First-principles data

[r2SCAN+rVV10] Ba2P2Se6 (space group R-3, no. 148): calculated direct band gap = 1.82 eV
[hybrid DFT (HSE06)] Cs3Er2Br9 (space group R-3c, no. 167) (remark: 4f levels left out): calculated direct band gap = 5.26 eV
[hybrid DFT (HSE06)] BaSnF6 (space group Fm-3m): calculated direct band gap = 8.17 eV, calculated Eg (with SOC) = 8.16 eV, calculated lowest direct bandgap including spin-orbit interaction = 8.16 eV
[r2SCAN+rVV10] TlAcCl4 (space group Pnma): calculated direct band gap = 4.09 eV, calculated Eg (with SOC) = 3.86 eV
[hybrid DFT (HSE06)] Eu4CmO(BO3)3 (space group Cm, no. 8): calculated direct band gap = 1.76 eV
[hybrid DFT (HSE06)] Cs2CoO3 (space group Cmce, no. 64): calculated direct band gap = 3.09 eV
[hybrid DFT (HSE06)] Co7Sb2O12 (space group C2, no. 5): calculated direct band gap = 2.15 eV, calculated Eg (with SOC) = 2.14 eV
[hybrid DFT (HSE06)] Ca2AgIrO6 (space group P1): calculated direct band gap = 1.49 eV
[hybrid DFT (HSE06)] C28H20N2O4 (space group P-1): calculated direct band gap = 3.24 eV, calculated Eg (with SOC) = 3.11 eV
[r2SCAN+rVV10] Rb2K3NaCl6 (space group C2/m, no. 12): calculated direct band gap = 5.60 eV
[hybrid DFT (HSE06)] BaUMoO6 (space group C2/c, no. 15): calculated direct band gap = 1.85 eV
[DFT (r2SCAN)] NaTbP4O12 (space group P21/c, no. 14) (remark: 4f levels left out): calculated direct band gap = 6.53 eV
[hybrid DFT (HSE06)] VI2 (space group R-3m, no. 166): calculated direct band gap = 3.74 eV, calculated Eg (with SOC) = 3.64 eV
[hybrid DFT (HSE06)] Rb3V2F7 (space group I4/mmm, no. 139): calculated direct band gap = 3.54 eV
[r2SCAN+rVV10] C17H26N2O9 (space group P1, no. 1): calculated direct band gap = 4.67 eV
[hybrid DFT (HSE06)] Cs2NaCu2Cl6 (space group C2/m): calculated direct band gap = 0.43 eV
[GW (G0W0 from HSE06)] Pd2S3 (space group Pmmn): calculated direct band gap = 1.33 eV, renormalisation factor Z at the valence-band maximum = 0.76, quasiparticle residue at the bottom of the conduction band = 0.76, calculated Eg (with SOC) = 1.14 eV, calculated lowest direct bandgap including spin-orbit interaction = 1.32 eV
[hybrid DFT (HSE06)] CeCrS3 (space group Pnma, no. 62): calculated direct band gap = 0.99 eV
[r2SCAN+rVV10] C14H6CaCuN2O8 (space group P21/c, no. 14): calculated direct band gap = 2.20 eV
[hybrid DFT (HSE06)] C15H12N2O2S (space group P21, no. 4): calculated direct band gap = 3.76 eV, calculated Eg (with SOC) = 3.70 eV
[hybrid DFT (HSE06)] TbEr(PO4)2 (space group I-4m2, no. 119) (remark: 4f levels left out): calculated direct band gap = 8.02 eV
[hybrid DFT (HSE06)] Pb3CrO6 (space group Cmc21, no. 36): calculated direct band gap = 2.26 eV, calculated Eg (with SOC) = 2.24 eV, calculated lowest direct bandgap including spin-orbit interaction = 2.25 eV
[hybrid DFT (HSE06)] Hg2SO4 (space group P2/c, no. 13): calculated direct band gap = 4.03 eV, calculated Eg (with SOC) = 3.15 eV, calculated lowest direct bandgap including spin-orbit interaction = 4.03 eV
[r2SCAN+U] SrBiCoRuO6 (space group Pc, no. 7): calculated direct band gap = 1.36 eV, calculated Eg (with SOC) = 1.02 eV
[hybrid DFT (HSE06)] PbO2 (space group C2/m, no. 12): calculated direct band gap = 0.84 eV, calculated Eg (with SOC) = 0.77 eV, calculated lowest direct bandgap including spin-orbit interaction = 0.87 eV [experiment: PbO2 (β, P42/mnm): optical gap 1.7 eV]
[hybrid DFT (HSE06)] Ba3Cr2ZrO9 (space group C2): calculated direct band gap = 2.33 eV
[hybrid DFT (HSE06)] C10H21NO3 (space group P21, no. 4): calculated direct band gap = 6.68 eV, calculated Eg (with SOC) = 6.64 eV
[hybrid DFT (HSE06)] Cs3Pr2TbTe6 (space group C2/m, no. 12) (remark: 4f levels left out): calculated direct band gap = 2.43 eV, calculated Eg (with SOC) = 1.60 eV, calculated lowest direct bandgap including spin-orbit interaction = 2.31 eV
[hybrid DFT (HSE06)] ε-VO(PO4) (space group Cc): calculated direct band gap = 3.34 eV, calculated Eg (with SOC) = 3.31 eV
[hybrid DFT (HSE06)] K4BeP2 (space group R-3m, no. 166): calculated direct band gap = 1.93 eV, calculated Eg (with SOC) = 1.89 eV
[hybrid DFT (HSE06)] CsLiY2S4 (space group Cmcm, no. 63): calculated direct band gap = 2.95 eV, calculated Eg (with SOC) = 2.88 eV
[hybrid DFT (HSE06)] SrYMnSe4 (space group P21/m): calculated direct band gap = 0.95 eV